Computed values

r²SCAN gives Fe4Pd3Pt2 (Imm2, No. 44) (remark: doubtful: the cells may differ in a second way, such as a distortion that only some of them made, so their differences needn't come from the stated change) a largest local magnetic moment (spin contribution) of 3.302 μ_B and an enthalpy of mixing ΔH_mix from the I4/mmm end members Fe4Pd5 and Fe4Pt5 of -16.47 meV atom⁻¹.

GGA-PBEsol predicts that ordered Ba0.5Sr0.5Zn (R3m, No. 160) has a near-Fermi-level density of states (DOS, window half-width ≈ 0.4 eV) of 0.960 states/eV per atom.

PET-OMat-S (machine-learned potential) gives SnPbSi4Ge6 (C2) a polycrystalline transverse sound velocity of 2.834 km/s and a Debye temperature derived from elastic moduli of 320.9 K.

Experimentally, undoped CsAgTeS3 (β-KAgTeS3 type) has a band gap of 2.4 eV. M11 gives Se incorporated on the S sublattice (site 3 of 3) in CsAgTeS3 (P2_1/c, No. 14) (on 1 of 12 sublattice sites) a calculated largest eigenvalue gap in the neighborhood of the Fermi level of 7.499 eV and a calculated HOMO-LUMO energy gap ΔEHL of 7.499 eV.

MACE-MPA-0 (machine-learned potential) gives TaNbN (P-3m1) a V/N of 13.4 Å^3/atom.

GGA-PBEsol predicts that a neutral vacancy on the Cu sublattice in ZrPtCuAl (F-43m, No. 216) (32-atom host supercell) has a near-Fermi-level density of states (DOS, window half-width ≈ 0.4 eV) of 0.441 states/eV per atom.

r²SCAN predicts that H incorporated on the O sublattice in trigonal LiNbO3 (on 1 of 24 sublattice sites) has a lattice parameter along the a axis of 5.148 Å, a c lattice constant of 13.87 Å, an average distance from the impurity site to the 4 nearest atoms of 2.175 Å and a volumetric strain based on volume per atom of 0.207 %.

r²SCAN predicts that a neutral vacancy on the C sublattice (site 1 of 3) in Zr8C4O (P-4m2, No. 115) (26-atom host supercell) has an average displacement of first-nearest-neighbor atoms away from the defect site of 0.070 Å and a maximum atomic displacement in the host lattice of 0.100 Å.

EV93 predicts that a (0001) film of Ca (about 13 Å thick, with Sr for the outermost Ca) has a work function Φ of 2.81 eV.

r²SCAN predicts that a neutral vacancy on the Cl sublattice in Rb2CaCl2I2 (I4/mmm, No. 139) (relative to the pure elements, supercell of 35 atoms) has a defect formation energy of 4.84 eV.

DD-r2SCANH predicts that a neutral Ba vacancy in Na2Ba2UO2S4 (P-1) (44-atom cell) has a calculated largest eigenvalue gap in the neighborhood of the Fermi level of 3.053 eV and a calculated HOMO-LUMO energy gap ΔEHL of 3.053 eV.

r²SCAN gives the (100) surface plane of NiZrP2 (P4/nmm, No. 129) (thickness t = 5.4 Å) an E_surf of 1.69 J/m².

rVV10 predicts that Mo3SeS3Te2 (Cm) has a mh* (harmonic average over directions) of 0.953 m_0, a G_VRH of 32.35 GPa, an aggregate Young's modulus Y (VRH) of 80.15 GPa, a maximum zone-centre vibrational frequency of the computational cell of 398.4 cm^-1, an enthalpy of mixing ΔH_mix from the Cm end members Mo3S4Te2 and Mo3Se4Te2 of 8.450 meV atom⁻¹ and a polycrystalline Poisson's ratio ν (Hill average) of 0.239.

HSE predicts that the (010) surface plane of Ga3PAs2 (Cmc2_1, No. 36) (thickness t = 10.2 Å) has an electron affinity χ of 3.62 eV.

HSE predicts that MgIn3Ga2O8 (Imm2, No. 44) (remark: doubtful: it includes the strain energy of another functional's geometry) has an enthalpy of mixing ΔH_mix from the F-43m end members MgGa5O8 and MgIn5O8 of 16.90 meV atom⁻¹.

PET-OMat-S (machine-learned potential) predicts that Nb5WMn4 (P4/mmm, No. 123) has a V/N of 15.1 Å^3/atom.

r²SCAN predicts that the (100) surface plane of CaMnSb2 (P4/nmm, No. 129) (thickness t = 4.3 Å) (remark: not the ground state) has a total magnetic moment per atom of 1.01 μB per atom.

GGA-PBEsol gives the (11-20) surface plane of GeC (P-6m2, No. 187) (thickness t = 8.0 Å) a work function Φ of 4.85 eV.

HSE predicts that Fr2ScAgCl6 (Fm-3m, No. 225) has an E_f of -1.94 eV per atom.

HISS predicts that a neutral vacancy on the O sublattice (site 5 of 6) in Sc2ZnVO6 (P1, No. 1) (30-atom host supercell) (remark: doubtful) has a calculated largest eigenvalue gap in the neighborhood of the Fermi level of 2.833 eV.

GGA-PBEsol gives Y2Co2Ga (Cmmm, No. 65) a V/N of 18.3 Å^3/atom.

r2SCAN+SOC predicts that Sb incorporated on the Sn sublattice in NbMoSn4 (I4/mcm, No. 140) (on 1 of 16 sublattice sites) has a near-Fermi-level density of states (DOS, window half-width ≈ 0.4 eV) of 0.552 states/eV per atom.

r2SCAN+rVV10 predicts that Al11RhO18 (Cm) (close pair) has an energy of the pair relative to the two isolated defects of 0.107 eV.

optB86b-vdW gives a neutral In self-interstitial in In2GaTe3 (P-3m1, No. 164) (relative to the pure elements, supercell of 24 atoms) (remark: doubtful: it includes the strain energy of another functional's geometry) a defect formation energy of 1.33 eV.